crystal	symmetry	method	remark	HfNbSe₂Te₂–HfNbS₂Te₂ mixing energy (Cm endmembers as reference) [meV atom⁻¹]
Hf2Nb2Se3STe4	P1	rVV10	-	4.161
triclinic HfNbSeSTe₂	P1, #1	MACE-MPA-0 (machine-learned potential)	doubtful: it includes the strain energy of another functional's geometry	0.393